Simulation summary

According to PBEsol, tetragonal Al3CoAg2 (No. 123) has a transverse sound velocity vt of the polycrystalline aggregate of 2.755 km/s and a Debye temperature from elastic constants of 378.1 K.